{"formula": "O⁻ + CFCFO⁺ ion-pair channel of gas-phase (COF)₂ under electron impact", "case": "parent molecule: oxalyl fluoride", "xc": "ωB97M-V//ωB97X-D3(BJ)", "remark": "not checked against measurements", "thermochemical reaction threshold ΔE(0 K) [eV]": 16.59}